Calculated properties

* Ag2GeS2Te (Imm2), +4.5% shear strain between [001] and [100]: PBEsol (remark: doubtful: the gap is so narrow that the bands may be crossed or inverted) theoretical energy band gap 0.06 eV